Crystal & System & Functional & Remark & Electron affinity [eV] \\
\hline
BiSbI$_6$ & nanosheet, -1% uniaxial strain along the shortest lattice vector & LDA & - & 3.87 \\
WMoSe$_3$Te & nanosheet, +1.5% in-plane uniaxial strain perpendicular to the shortest lattice vector, other dimensions fixed & PBE & doubtful & 4.08 \\
WMoSe$_4$ & nanosheet, uniaxially strained by +2.4% along a shortest lattice vector, transverse dimensions unchanged & HSE06@PBE & - & 3.40 \\
BiSb$_3$Se$_3$Te$_3$ & nanosheet & LDA & doubtful & 4.84 \\
Ge$_2$S$_3$Se & nanosheet & PBEsol & doubtful & 5.45 \\
WCrO$_6$ & nanosheet, fixed WMoO$_6$ cell & PBE & doubtful & 7.84 \\
Pb$_2$SSe & nanosheet & AM05 & doubtful & 3.00 \\
MgZnAsCl & nanosheet, strained -0.5% along both in-plane axes & PBE & doubtful & 3.92 \\
MoS$_2$ (moly disulfide) & nanosheet & revPBE & - & 4.01 \\
AlBP2 & sheet & PBE & - & 3.59 \\
ZrSe$_2$ (zirconium(IV) selenide) & nanosheet, +2.4% uniaxial strain along the shortest lattice vector & PBE0@PBE & - & 4.37 \\
AuI (aurous iodide) & nanosheet & PBE & - & 2.92 \\
HAlO$_2$ & nanosheet, +2.4% in-plane uniaxial strain perpendicular to the shortest lattice vector, other dimensions fixed & r2SCAN+D4 & - & 0.98 \\
InTe (indium(II) telluride) & nanosheet, fixed InSe cell & HSEsol & - & 3.53 \\
AgCuI$_2$ & nanosheet & PBE+D3(BJ) & - & 3.40 \\
WS2 & sheet & r2SCAN & - & 4.03 \\
Sb$_2$STe$_2$ & nanosheet & HSE06@PBE & doubtful & 4.58 \\
Ge$_2$SSe & nanosheet & PBE & - & 3.36 \\
HfZrS$_4$ & nanosheet, strained +3% along both in-plane axes & PBEsol & - & 5.17 \\
Al$_6$Se$_5$S & nanosheet & SCAN & - & 3.80 \\
As2SeS2 & sheet & r2SCAN & - & 3.69 \\
Bi$_3$SbTe$_6$ & nanosheet, uniaxially strained by +2% along a shortest lattice vector, transverse dimensions unchanged & r2SCAN & doubtful & 4.56 \\
MoSSe & nanosheet, +0.75% in-plane uniaxial strain perpendicular to the shortest lattice vector & PBEsol & doubtful & 4.41 \\
Sb$_2$Te$_3$ (diantimony tritelluride) & nanosheet & r2SCAN & - & 4.23 \\
W$_3$MoS$_8$ & nanosheet, +1% in-plane uniaxial strain perpendicular to the shortest lattice vector & HSE06@PBE & - & 3.59 \\
MgPbO$_2$ & nanosheet & HSE06@PBE & doubtful & 1.85 \\
BiSbTe$_3$ & nanosheet & PBEsol+D3(BJ) & - & 4.16 \\
Ti$_2$Cl$_3$Br$_3$ & nanosheet & PBE & doubtful & 5.12 \\
P (elemental phosphorus) & nanosheet & PBE+D4 & - & 4.17 \\
PbSe & sheet, +0.5% uniaxial strain in its plane, at right angles to a shortest lattice vector & HSE06 & - & 3.02 \\
Cd2SbI & sheet & rSCAN & doubtful & 3.95 \\
Sb$_4$Se$_3$Te$_3$ & nanosheet, strained +3% along both in-plane axes & LDA & - & 5.25 \\